DFT results

MnCoFe4O8 [F-43m]
functional: DFT (PBE)
remark: doubtful: it includes the strain energy of another functional's geometry
mixing enthalpy with respect to Fd3̄m CoFe₂O₄ and Fd3̄m MnFe₂O₄: 2.504 meV per atom